Simulation summary

At the LAK on r2SCAN geometries level, an O atom (bonded to 2 In and 1 Ga; to 3 In and 1 Ga without the defect; 1.72 Å from the defect) at interstitial H (charge -1; as a hydroxyl; nearest metals Ga at 2.4 Å, In at 2.6 Å, Ga at 2.8 Å, In at 3.0 Å and In at 3.1 Å) in amorphous In-Ga oxide (In:Ga = 2:1) (remark: such values missed their lab check; a learned potential made the glass; metals trap two of the electrons, and in HSE06 such forms are almost never as stable as charge +1) shows a ¹⁷O quadrupolar coupling constant C_Q of 3.21 MHz. According to HSE06 on r2SCAN geometries, an O atom (bonded to 4 Zn; 2.87 Å from the defect) at interstitial H (charge -1; as H on metal; nearest metals Zn at 1.7 Å, Zn at 1.8 Å, Zn at 2.2 Å, Zn at 2.7 Å and Zn at 2.7 Å) in amorphous In-Zn oxide (In:Zn = 1:5) (remark: such values missed their lab check; a learned potential made the glass; usually not the lowest form at this charge) has a ¹⁷O quadrupolar coupling constant C_Q of 2.37 MHz. At the LAK on r2SCAN geometries level, an O atom (bonded to 2 In and 2 Ga at 2.00 to 2.36 Å) in amorphous In-Ga-O with In:Ga = 1:1 (defect-free, quenched sample 6) (remark: such values missed their lab check; a learned potential made the glass) shows a ¹⁷O quadrupolar coupling constant C_Q of -3.26 MHz. At the LAK on r2SCAN geometries level, an O atom (bonded to 1 In and 2 Ga; 3.82 Å from the defect) at interstitial H (charge -1; as a hydroxyl; nearest metals Zn at 2.4 Å, Ga at 2.4 Å, Ga at 2.5 Å, Ga at 2.7 Å and In at 2.9 Å) in amorphous In-Ga-Zn oxide (In:Ga:Zn = 3:2:1) (remark: such values missed their lab check; a learned potential made the glass; metals trap two of the electrons, and in HSE06 such forms are almost never as stable as charge +1; includes a lasting rearrangement of the glass) shows a ¹⁷O quadrupolar coupling constant C_Q of 5.03 MHz.